At the G0W0 with spin-orbit coupling level, Sc2Ge2O7 (space group P21/c) shows a calculated band gap of 6.97 eV. At the HSE06 level, K3Cu3P2 (space group R-3m) shows a calculated band gap of 2.08 eV. At the an optimally tuned hybrid with spin-orbit coupling level, delafossite silver gallium oxide (space group No. 166) shows a calculated band gap of 2.71 eV. When it is measured, the band gap is 2.38 eV (α, delafossite). At the r2SCAN level, In2AlN3 (space group P63mc) shows a calculated band gap of 0.83 eV. At the HSE06 level, rhombohedral HgGa4As4S (space group No. 160) shows a calculated band gap of 1.08 eV. According to r2SCAN, ZnInGaO4 (space group R3m) has a calculated band gap of 1.77 eV. As measured, ZnInGaO4 (R-3m) has a band gap of 3.5 eV (single crystal). According to HSE06, orthorhombic CsNdMnS3 (space group No. 63) (remark: 4f levels left out) has a calculated band gap of 2.99 eV. At the HSE06 level, orthorhombic Ga3SiCN3 (space group No. 31) shows a calculated band gap of 3.47 eV.